DFT results

The band of the Si-H stretch of SiH bonded to C and two Si (one mode per cell) at the reacting site after the step SiH4(g) → SiH3* + H* (at the two atoms of one dimer (bare Si and bare C)) on clean Si(001)-2×1 (2.4 nm² cell) was studied in DFT-PBEsol (remark: the product may have lower forms), where its harmonic vibrational wavenumber ν̃ equals 2076 cm⁻¹.

A H_{i}-Mg_{Si} pair in α-quartz SiO2 (charge -1, C1 symmetry, local vibrational mode: the 2nd highest of 3, a bend or wag of H across its bond to O, in a phonon gap) was studied in PBEsol at r2SCAN's lattice (remark: its lab check passed, but had no case like this), where its harmonic wavenumber for a supercell of 72 lattice sites with single-k-point sampling equals 987 cm⁻¹.